DFT results

monoclinic VOF2 (space group Cc), bands: r2scan by constrained RPA (on r2SCAN's bands without spin) -> on-site Coulomb repulsion U in the frontier d bands from constrained RPA 3.1 eV, cRPA U/W ratio of the frontier d bands 3.51, energy cost of moving an electron between two ions divided by the hopping broadening of its orbitals 3.56